Simulation summary

neutral Zn atom interacting with a neutral As atom in vacuum, projectile: As, target: Zn at rest, energy: lab frame, scattering: classical, potential: repulsive part, state: lowest found by scalar-relativistic r2SCAN (remark: not checked against measurements) → nuclear stopping cross section (at 215 eV) 391 eV Å², nuclear stopping cross section (at 644 eV) 747 eV Å², nuclear stopping cross section (at 2146 eV) 1390 eV Å², nuclear stopping cross section (at 6438 eV) 2120 eV Å²
neutral Cl atom interacting with a neutral Fe atom in vacuum, projectile: Fe, target: Cl at rest, energy: lab frame, scattering: classical, potential: repulsive part, state: lowest found by scalar-relativistic r2SCAN (remark: not checked against measurements) → nuclear stopping cross section (at 258 eV) 364 eV Å², nuclear stopping cross section (at 773 eV) 656 eV Å², nuclear stopping cross section (at 2575 eV) 1130 eV Å², nuclear stopping cross section (at 7726 eV) 1590 eV Å²
neutral Cl atom interacting with a neutral Ge atom in vacuum, projectile: Ge, target: Cl at rest, energy: lab frame, scattering: classical, potential: repulsive part, state: lowest found by scalar-relativistic r2SCAN (remark: not checked against measurements) → nuclear stopping cross section (at 305 eV) 473 eV Å², nuclear stopping cross section (at 915 eV) 818 eV Å², nuclear stopping cross section (at 3049 eV) 1390 eV Å², nuclear stopping cross section (at 9146 eV) 1990 eV Å²
neutral He atom interacting with a neutral Y atom in vacuum, projectile: He, target: Y at rest, energy: lab frame, scattering: classical, potential: repulsive part, state: lowest found by scalar-relativistic r2SCAN (remark: not checked against measurements) → nuclear stopping cross section (at 105 eV) 14.5 eV Å², nuclear stopping cross section (at 314 eV) 21.0 eV Å², nuclear stopping cross section (at 1045 eV) 26.4 eV Å², nuclear stopping cross section (at 3135 eV) 27.2 eV Å²
an isolated pair of neutral S and Au atoms, lowest electronic state found, classical scattering by the repulsive part of the potential, S striking Au at rest, by laboratory energy by scalar-relativistic r2SCAN (remark: not checked against measurements) → nuclear stopping cross section (at 116 eV) 114 eV Å², nuclear stopping cross section (at 349 eV) 218 eV Å², nuclear stopping cross section (at 1163 eV) 396 eV Å², nuclear stopping cross section (at 3488 eV) 607 eV Å²
neutral Kr atom interacting with a neutral Hf atom in vacuum, projectile: Kr, target: Hf at rest, energy: lab frame, scattering: classical, potential: repulsive part, state: lowest found by scalar-relativistic r2SCAN (remark: not checked against measurements) → nuclear stopping cross section (at 147 eV) 326 eV Å², nuclear stopping cross section (at 441 eV) 610 eV Å², nuclear stopping cross section (at 1469 eV) 1130 eV Å², nuclear stopping cross section (at 4408 eV) 1880 eV Å²
neutral Mn atom interacting with a neutral Cd atom in vacuum, projectile: Cd, target: Mn at rest, energy: lab frame, scattering: classical, potential: repulsive part, state: lowest found by scalar-relativistic r2SCAN (remark: not checked against measurements) → nuclear stopping cross section (at 305 eV) 583 eV Å², nuclear stopping cross section (at 914 eV) 1050 eV Å², nuclear stopping cross section (at 3046 eV) 1890 eV Å², nuclear stopping cross section (at 9139 eV) 3030 eV Å²
an isolated pair of neutral Sn and Pt atoms, lowest electronic state found, classical scattering by the repulsive part of the potential, Pt striking Sn at rest, by laboratory energy by scalar-relativistic r2SCAN (remark: not checked against measurements) → nuclear stopping cross section (at 264 eV) 703 eV Å², nuclear stopping cross section (at 793 eV) 1400 eV Å², nuclear stopping cross section (at 2643 eV) 2690 eV Å², nuclear stopping cross section (at 7930 eV) 4560 eV Å²
neutral Be atom interacting with a neutral Ni atom in vacuum, projectile: Ni, target: Be at rest, energy: lab frame, scattering: classical, potential: repulsive part, state: lowest found by scalar-relativistic r2SCAN (remark: not checked against measurements) → nuclear stopping cross section (at 751 eV) 281 eV Å², nuclear stopping cross section (at 2254 eV) 461 eV Å², nuclear stopping cross section (at 7513 eV) 650 eV Å², nuclear stopping cross section (at 22538 eV) 778 eV Å²
an isolated pair of neutral F and Pb atoms, lowest electronic state found, classical scattering by the repulsive part of the potential, Pb striking F at rest, by laboratory energy by scalar-relativistic r2SCAN (remark: not checked against measurements) → nuclear stopping cross section (at 1191 eV) 644 eV Å², nuclear stopping cross section (at 3572 eV) 1180 eV Å², nuclear stopping cross section (at 11906 eV) 2010 eV Å², nuclear stopping cross section (at 35719 eV) 2940 eV Å²
neutral Sr atom interacting with a neutral W atom in vacuum, projectile: W, target: Sr at rest, energy: lab frame, scattering: classical, potential: repulsive part, state: lowest found by scalar-relativistic r2SCAN (remark: not checked against measurements) → nuclear stopping cross section (at 310 eV) 681 eV Å², nuclear stopping cross section (at 929 eV) 1320 eV Å², nuclear stopping cross section (at 3098 eV) 2500 eV Å², nuclear stopping cross section (at 9294 eV) 4150 eV Å²
neutral Be atom interacting with a neutral I atom in vacuum, projectile: I, target: Be at rest, energy: lab frame, scattering: classical, potential: repulsive part, state: lowest found by scalar-relativistic r2SCAN (remark: not checked against measurements) → nuclear stopping cross section (at 1508 eV) 506 eV Å², nuclear stopping cross section (at 4524 eV) 801 eV Å², nuclear stopping cross section (at 15081 eV) 1170 eV Å²
neutral V atom interacting with a neutral In atom in vacuum, projectile: V, target: In at rest, energy: lab frame, scattering: classical, potential: repulsive part, state: lowest found by scalar-relativistic r2SCAN (remark: not checked against measurements) → nuclear stopping cross section (at 144 eV) 275 eV Å², nuclear stopping cross section (at 433 eV) 493 eV Å², nuclear stopping cross section (at 1444 eV) 870 eV Å², nuclear stopping cross section (at 4331 eV) 1360 eV Å²
neutral N atom interacting with a neutral Pd atom in vacuum, projectile: Pd, target: N at rest, energy: lab frame, scattering: classical, potential: repulsive part, state: lowest found by scalar-relativistic r2SCAN (remark: not checked against measurements) → nuclear stopping cross section (at 860 eV) 434 eV Å², nuclear stopping cross section (at 2579 eV) 800 eV Å², nuclear stopping cross section (at 8598 eV) 1360 eV Å², nuclear stopping cross section (at 25793 eV) 1830 eV Å²
neutral Ne atom interacting with a neutral Sb atom in vacuum, projectile: Sb, target: Ne at rest, energy: lab frame, scattering: classical, potential: repulsive part, state: lowest found by scalar-relativistic r2SCAN (remark: not checked against measurements) → nuclear stopping cross section (at 703 eV) 593 eV Å², nuclear stopping cross section (at 2110 eV) 1080 eV Å², nuclear stopping cross section (at 7034 eV) 1740 eV Å², nuclear stopping cross section (at 21101 eV) 2460 eV Å²
an isolated pair of neutral Te and La atoms, lowest electronic state found, classical scattering by the repulsive part of the potential, La striking Te at rest, by laboratory energy by scalar-relativistic r2SCAN (remark: not checked against measurements) → nuclear stopping cross section (at 209 eV) 668 eV Å², nuclear stopping cross section (at 627 eV) 1230 eV Å², nuclear stopping cross section (at 2089 eV) 2250 eV Å², nuclear stopping cross section (at 6266 eV) 3570 eV Å²
neutral Si atom interacting with a neutral Y atom in vacuum, projectile: Y, target: Si at rest, energy: lab frame, scattering: classical, potential: repulsive part, state: lowest found by scalar-relativistic r2SCAN (remark: not checked against measurements) → nuclear stopping cross section (at 417 eV) 597 eV Å², nuclear stopping cross section (at 1250 eV) 1030 eV Å², nuclear stopping cross section (at 4166 eV) 1630 eV Å², nuclear stopping cross section (at 12497 eV) 2300 eV Å²
an isolated pair of neutral Cr atoms, lowest electronic state found, classical scattering by the repulsive part of the potential, Cr striking Cr at rest, by laboratory energy by scalar-relativistic r2SCAN (remark: not checked against measurements) → nuclear stopping cross section (at 200 eV) 274 eV Å², nuclear stopping cross section (at 600 eV) 525 eV Å², nuclear stopping cross section (at 2000 eV) 987 eV Å², nuclear stopping cross section (at 6000 eV) 1500 eV Å²
neutral Mn atom interacting with a neutral Lu atom in vacuum, projectile: Lu, target: Mn at rest, energy: lab frame, scattering: classical, potential: repulsive part, state: lowest found by scalar-relativistic r2SCAN (remark: not checked against measurements) → nuclear stopping cross section (at 418 eV) 576 eV Å², nuclear stopping cross section (at 1255 eV) 1140 eV Å², nuclear stopping cross section (at 4185 eV) 2240 eV Å², nuclear stopping cross section (at 12554 eV) 3710 eV Å²
an isolated pair of neutral Mg and Co atoms, lowest electronic state found, classical scattering by the repulsive part of the potential, Mg striking Co at rest, by laboratory energy by scalar-relativistic r2SCAN (remark: not checked against measurements) → nuclear stopping cross section (at 141 eV) 162 eV Å², nuclear stopping cross section (at 424 eV) 285 eV Å², nuclear stopping cross section (at 1412 eV) 446 eV Å², nuclear stopping cross section (at 4237 eV) 615 eV Å²
neutral Li atom interacting with a neutral Br atom in vacuum, projectile: Br, target: Li at rest, energy: lab frame, scattering: classical, potential: repulsive part, state: lowest found by scalar-relativistic r2SCAN (remark: not checked against measurements) → nuclear stopping cross section (at 1251 eV) 345 eV Å², nuclear stopping cross section (at 3754 eV) 518 eV Å², nuclear stopping cross section (at 12514 eV) 692 eV Å², nuclear stopping cross section (at 37541 eV) 764 eV Å²
neutral V atom interacting with a neutral Ru atom in vacuum, projectile: Ru, target: V at rest, energy: lab frame, scattering: classical, potential: repulsive part, state: lowest found by scalar-relativistic r2SCAN (remark: not checked against measurements) → nuclear stopping cross section (at 298 eV) 470 eV Å², nuclear stopping cross section (at 895 eV) 930 eV Å², nuclear stopping cross section (at 2984 eV) 1790 eV Å², nuclear stopping cross section (at 8952 eV) 2780 eV Å²
an isolated pair of neutral Sb and Xe atoms, lowest electronic state found, classical scattering by the repulsive part of the potential, Xe striking Sb at rest, by laboratory energy by scalar-relativistic r2SCAN (remark: not checked against measurements) → nuclear stopping cross section (at 208 eV) 646 eV Å², nuclear stopping cross section (at 623 eV) 1200 eV Å², nuclear stopping cross section (at 2078 eV) 2240 eV Å², nuclear stopping cross section (at 6235 eV) 3560 eV Å²
neutral S atom interacting with a neutral Ge atom in vacuum, projectile: Ge, target: S at rest, energy: lab frame, scattering: classical, potential: repulsive part, state: lowest found by scalar-relativistic r2SCAN (remark: not checked against measurements) → nuclear stopping cross section (at 327 eV) 465 eV Å², nuclear stopping cross section (at 980 eV) 812 eV Å², nuclear stopping cross section (at 3265 eV) 1390 eV Å², nuclear stopping cross section (at 9796 eV) 1980 eV Å²